Calculated properties

amorphous InGaZnO4 with 6.9 OH/nm², band of the bend of OH bonded to two Zn (one mode per cell) at the reacting site after the step O-H* + TiCl4 → O-TiCl3* + HCl, 1.2 nm² per periodic cell
functional: r2SCAN+rVV10
remark: such values missed their lab check in r2SCAN+rVV10; one small patch, and a learned potential made the glass; the product may have lower forms
harmonic wavenumber: 799 1/cm
harmonic frequency with H replaced by D: 603 1/cm

Ta in P42/mnm, dissolved Be
functional: optB86b-vdW on r2SCAN geometries
remark: the same calculation in r2SCAN missed its lab check
equilibrium activation energy for diffusion by the interstitial mechanism, relative to its most stable site: 1.92 eV

fluorinated monoclinic HfO2(-111), with 18.3 F per nm², reaction Hf(Me2amd)3* + F* → Hf vacancy + HfF(Me2amd)3(g) (Me2amd = N,N'-dimethylacetamidinate) at a top Hf atom (originally bonded to 6 F; already out on the surface, 6.3 Å from its lattice site), in a rebuilt form of the surface, 1.31 nm² cell
functional: ωB97M-V//r2SCAN+rVV10
remark: not checked against measurements; the surface has many rebuilt forms, and lower ones may exist; the surface is metastable, as it has a lower form
energy to desorb the etch product: 4.26 eV

HMe-amd adsorbed on Ni/Si-terminated NiSi(010) (axes b < a < c), HMe-amd: N,N'-dimethylacetamidine
functional: r2SCAN+rVV10//rev-vdW-DF2
remark: the same calculation in rev-vdW-DF2 missed its lab check on binding energies
adsorption Gibbs free energy ΔG_ads(T, p) at T = 200 °C and p = 10 Pa, harmonic approximation: -1.14 eV
adsorption Gibbs free energy ΔG_ads(T, p) at T = 300 °C and p = 10 Pa, harmonic approximation: -0.82 eV
adsorption Gibbs free energy ΔG_ads(T, p) at T = 400 °C and p = 10 Pa, harmonic approximation: -0.50 eV

orthorhombic IrSi in Pnma, I in an interstitial position (I_i), minimum-energy configuration, I uptake from I2 gas
functional: PBEsol on rescaled r2SCAN geometries
remark: not checked against measurements; the lowest interstitial has a host atom off its site, which may take a high barrier to reach; the small cell strains the interstitial, raising its energy
dissolution energy neglecting zero-point vibrations: 5.68 eV
ZPE-corrected solution energy (ZPE from r2SCAN): 5.70 eV

fluorine-terminated m-HfO2(001) with a bridging F density of 7.6 nm⁻², surface Hf atom (bonded to 4 O, 2 F and H; 1.1 Å below the adsorbate-free surface's top heavy atom) beside intact adsorbed GeH4, surface coverage 0.95 nm⁻²
functional: HSE06 ΔSCF on r2SCAN+rVV10 geometries
remark: its lab check passed, but had no case like this; one of several forms of this termination; the surface is metastable, as it has a lower form; its calibration, in a metal, may not carry over; less sure for a transition metal in a compound
Hf 4f7/2 BE (vs. E_vac of the adsorbate-free surface, one-point calibration to experiment): 22.71 eV

gas-phase ligand exchange Hf(N(CH3)2)3Cp + AlH3 → HfH(N(CH3)2)3 + AlH2Cp
functional: ωB97M-V//ωB97X-D3(BJ)
Eckart transmission coefficient for the highest-energy transition state at 100 °C: 1
Eckart transmission coefficient for the highest-energy transition state at 200 °C: 1
Eckart transmission coefficient for the highest-energy transition state at 300 °C: 1
Eckart transmission coefficient for the highest-energy transition state at 400 °C: 1

a-Ga-Zn-O (cation ratio Ga:Zn = 1:5), Zn atom (bonded to 4 O at 1.95 to 2.09 Å), sample 4, generated by quenching, no defect introduced
functional: r²SCAN
remark: such values missed their lab check; a learned potential made the glass; the sign means little, as η is near 1
⁶⁷Zn quadrupolar coupling constant C_Q: 8.0 MHz
quadrupole asymmetry parameter η: 0.91

c-In2O3, Hf–Ga defect pair (Hf_In–Ga_In), charge +1, on the In site with 6 O at 2.18 Å and the In site with 6 O at 2.13 to 2.23 Å, atom: Hf with 6 O at 2.06 to 2.18 Å, part of the defect
functional: HSE06 ΔSCF on r2SCAN geometries
remark: such values missed their lab check, which had only other elements; the frozen core may make Hf's shifts 10 to 20% too large
Hf 4f core-level binding energy shift relative to substitutional Hf on the In site in charge state +1: -0.03 eV

fully passivated Ge(100)-2×1 with one OH on each dimer atom along one side of the row and one H on each along the other, band of the skeletal bend at N bonded to two C and Hf (mixed with the skeletal bend at Hf bonded to three N and O; rock of CH3 bonded to C; 2 modes per cell) at the reacting site after the step O-H* + Hf(NEtMe)4 → O-Hf(NEtMe)3* + HNEtMe, 1.3 nm² per periodic cell
functional: r2SCAN+rVV10
remark: not checked against measurements; the product may have lower forms
IR intensity per cell with the field normal to the surface: 4.1 km/mol

Cu2Al3 in P-3m1, free-standing 1.43 nm thick (11-20) film, 7 atomic layers, 300 K, current along [1-100]
functional: r²SCAN
remark: not checked against measurements
ballistic electrical conductance per unit width with a rigid -0.2 eV shift of the Fermi level: 10.5 G₀/nm
ballistic electrical conductance per unit width with a rigid -0.1 eV shift of the Fermi level: 9.42 G₀/nm
ballistic electrical conductance per unit width with a rigid +0.1 eV shift of the Fermi level: 8.72 G₀/nm
ballistic electrical conductance per unit width with a rigid +0.2 eV shift of the Fermi level: 8.78 G₀/nm

layered hexagonal Al0.75Sc0.25N with Hf donors on 6.25% of the cation sublattice and compensating metal-site vacancies on 2.08% of it, flat layers imposed, in-plane cell vectors of the wurtzite phase's (0001) plane scaled by 0% biaxial strain, one special quasi-random Al32Sc12Hf3N48 cell
functional: LDA
remark: not checked against measurements
a-axis lattice constant: 3.258 Å
cell length c: 4.420 Å

the reaction Pt(CH2CHCH2)2(g) + O3(g) → Pt(s) + 2 CH2CCH2(g) + O2(g) + H2O(g)
functional: optB88-vdW//rev-vdW-DF2
remark: this method missed its lab check, putting depositions too far uphill
E_elec(products) − E_elec(reactants): -2.02 eV
Δ_rG at 200 °C, p_i = 1 bar for every gas: -3.76 eV
Δ_rG at 300 °C, p_i = 1 bar for every gas: -4.09 eV
Δ_rG at 400 °C, p_i = 1 bar for every gas: -4.42 eV

bare tetragonal W2N(001), of the β-Mo2N type, ordered monolayer of the amine C8H19N (R-NH2 → RNH2*, R = octyl), 5.46 molecules per nm², 1 per cell
functional: r2SCAN+rVV10 on rev-vdW-DF2 geometries
remark: not checked against measurements
work function of the bare surface: 3.92 eV

(2×1)-O/W(110) with 1/2 ML of O at 3-fold sites, reaction H2S → SH* + H* (dissociative adsorption), in-plane supercell area 1.13 nm²
functional: r2SCAN+rVV10
remark: not checked against measurements
adsorption energy before reaction, E(adsorbed) − E(separated): -0.77 eV
energy of the product relative to the separated reactants: -2.11 eV
best-site reaction energy, separated reactants to product (best of the sites found): -2.19 eV

amorphous Hf2Si2O5N2, one H2 molecule, at one cell's bottleneck, in a ring of 1 Hf, 5 Si, 4 N and 2 O atoms, centred 1.98 Å from the nearest atom of the undisturbed glass, closest contact H to O 2.15 Å
functional: PBE0-D3(BJ) on r2SCAN+rVV10 geometries
remark: not checked against measurements; a learned potential made the glass
permeation barrier (highest point on the lowest-barrier path through the glass, relative to the free gas): 0.80 eV
diffusion barrier (highest point on the lowest-barrier path through the glass, relative to the lowest-energy site): 0.85 eV

cristobalite-like GeSe2 in I-42d, Rh-on-Ge substitution (Rh_Ge)
functional: r2SCAN+rVV10 with HSE06 band edges
remark: less sure for a partly filled d or f shell
E(0/1+) - E_VBM: 0.57 eV
E_CBM - E(0/1+): 1.81 eV
E(1-/0) - E_VBM: 1.10 eV
E_CBM - E(1-/0): 1.27 eV
E(3-/1-) - E_VBM: 1.93 eV
E_CBM - E(3-/1-): 0.45 eV

F on N's site near the interface of Si3N4 on the polar faces of GaN, 6.1 Å into the GaN from interface 1, the Ga face, (0001), of GaN against Si3N4
functional: TASK
remark: one site in one model; a metastable level in HSE06; the same calculation in HSE06 missed its lab check
trap energy E_T − E_V for the +2/+1 transition, with respect to the GaN valence band: 2.69 eV
trap energy E_T − E_V for the +1/0 transition, with respect to the GaN valence band: 1.95 eV

bare zinc-blende ZnS(110), C atom (bonded to H and 2 C; one of 3 alike) of intact adsorbed pyridine, surface coverage 0.82 nm⁻²
functional: PBEsol ΔSCF on r2SCAN+rVV10 geometries
remark: not checked against measurements; less sure, as electrons probably drifted into a level that the hole pulls down
ΔE_B(C 1s) vs. C bonded to H and 2 C in pyridine gas, averaged over 3 such atoms: -0.08 eV

wurtzite GaN in P63mc, In on Ga's site next to Li on Ga's site, charge -1, spin 1/2, about Cs symmetry, nucleus: Ga with 4 N at 1.93 to 1.97 Å, 1.94 Å from the atom with the most spin
functional: PBEsol on HSE06 geometries
e²qQ/h for ⁶⁹Ga: 14.5 MHz
Voronoi spin population of the atom: -0.004 electrons

Cd-substituted Ge (Fd-3m, dopant site fraction 3.12%, dopant density 1.4×10²¹ cm⁻³), periodic dopants in the neutral charge state, undoped r2SCAN lattice vectors, spin-orbit effects omitted, bottom of the conduction band taken at L
functional: TASK on r2SCAN geometries
remark: not checked against measurements
energy shift on doping of the lowest component of the split conduction band minimum: 0.084 eV
spectral weight of the lowest level of the split conduction band edge: 70 %
change in energy on doping of the second-lowest level arising from the conduction band edge splitting: 0.506 eV
unfolding weight of the second CBM sublevel in order of increasing energy: 15 %

CH3 adsorbed on Ru(0001) precovered with 3.1 Me-amd per nm², 1.59 nm² cell, Me-amd: N,N'-dimethylacetamidinate
functional: r2SCAN+rVV10//rev-vdW-DF2
remark: the same calculation in rev-vdW-DF2 missed its lab check on clean surfaces; the clean surface's cell may differ in width
change in adsorbate binding energy from the clean surface (positive = weakened, negative = strengthened): 0.60 eV

ZrO2 in the antipolar Pbca structure, dual-substituted on the cation sublattice with 6.25% Al and 6.25% Ta, coherent with the (001) plane of the polar phase at 0% biaxial strain, in its own most stable orientation, one SQS supercell (Zr28Al2Ta2O64)
functional: r2SCAN+rVV10
volume per cation: 33.00 Å3
half the trace of the in-plane stress tensor (tensile positive): 0.4 GPa

Al(N(CH3)2)3 adsorbed on Al/Cu-terminated θ-CuAl2(101)
functional: rev-vdW-DF2
remark: this method missed its lab check
adsorption energy ΔE_ads (exothermic negative): -2.40 eV
reaction energy to form it from solid aluminum and gaseous CH4, NH3 and H2: 2.57 eV

RhCl(CO)2(ads) → RhCl(CO)(ads) + CO(ads) on O-covered Rh(211), initial O coverage 7.5 atoms nm⁻², slab cell with a surface area of 1.07 nm²
functional: rev-vdW-DF2
remark: this method missed its lab check on clean surfaces' barriers; the barrier may be too high, as the path starts above the reactants' lowest state; the layer rearranges into a higher form than its reference, and a lower one may exist
transition-state level on the energy profile, with the gas-phase reactant as zero: -2.34 eV
ΔE_TS relative to the clean surface (gas-phase reference for both): 2.00 eV

lone zirconium atom on a free-standing one-layer 1H-MoTe2 membrane with one vacant Te column (two Te atoms missing)
functional: RPBE on r2SCAN+rVV10 geometries
remark: not checked against measurements; leaving the opening costs more; at its deepest site the atom has taken the place of one Mo, which it pushed off
permeation barrier across the sheet, referenced to the lowest-energy site: 0.85 eV

a-Ga-Zn-O (cation ratio Ga:Zn = 1:1), O atom (bonded to 1 Ga and 3 Zn; 3.00 Å from the defect) at an O vacancy with one H 4.0 Å away (charge -1; as H on metal; the missing O was bonded to 2 Ga and 2 Zn; the metals nearest to the vacant site are Ga at 1.3 Å, Zn at 1.8 Å, Zn at 2.1 Å, Zn at 3.2 Å and Zn at 3.4 Å)
functional: r²SCAN
remark: such values missed their lab check; a learned potential made the glass; metals trap two of the electrons
¹⁷O quadrupolar coupling constant C_Q: 3.73 MHz
quadrupole asymmetry parameter η: 0.62

bare w-ZnO(10-10), surface Zn atom (bonded to 3 O, and to Cl of the adsorbate; 0.1 Å below the adsorbate-free surface's top heavy atom) beside the adsorbed product of the step Si2Cl6 → SiCl3* + SiCl3* (SiCl3 = trichlorosilyl), surface coverage 0.75 nm⁻²
functional: r2SCAN ΔSCF on r2SCAN+rVV10 geometries
remark: its lab check passed, but had no case like this; its calibration, in a metal, may not carry over; the product may have lower forms
Zn 2p3/2 BE (vs. E_vac of the adsorbate-free surface, one-point calibration to experiment): 1026.38 eV

gaseous TaO(NH2)3, name: triamidooxotantalum
functional: G0W0@ωB97X-D3(BJ)//ωB97X-D3(BJ)
remark: not checked against measurements
IE of occupied level 7, numbered from the top with degenerate levels merged: 16.5 eV
IE of occupied level 8, numbered from the top with degenerate levels merged: 26.0 eV
IE of occupied level 9, numbered from the top with degenerate levels merged: 26.4 eV

interstitial H near the interface of pseudomorphic Al0.25Ga0.75As on GaAs(001), 7.0 Å into the GaAs from interface 2, bonded to 1 As + 1 Ga at charge +1, bonded to 1 Ga at charge -1
functional: HSE06
remark: one site in one model; its depth differs with its charge; this method missed its lab check; includes rebonding
configuration coordinate displacement ΔQ for the +1/-1 transition: 10.7 amu^½ Å

rhombohedral O6Pb2TiZr in R3m, Fe-on-Ti substitution (Fe_Ti)
functional: HSE06
remark: less sure for a partly filled d or f shell; the carriers may be the host's own; a charge may not be stable; the host's gap is unsure; this method missed its lab check
E(4-/1-) - E_VBM: 2.68 eV
E_CBM - E(4-/1-): 1.24 eV

cubic Mo3Si in Pm-3n, vacancy-mediated Li diffusion, on the Mo sublattice, in a pair with one Mo vacancy
functional: RPBE on r2SCAN geometries
remark: not checked against measurements; activation energies built on it missed their lab check
barrier to long-range 3D migration: 2.24 eV
highest transition-state energy among the impurity hops, referenced to the ground-state impurity–vacancy complex: 1.13 eV